DFT results

According to DFT-r2SCAN, Re at the Σ17 (530)/[001] STGB of body-centered cubic Mo (substituting on the most open Mo site, one solute atom per 0.87 nm²) (remark: this method missed its lab check) has an E_seg vs. substitutional solute in bulk Mo (E_seg < 0: segregation favored) of 0.05 eV.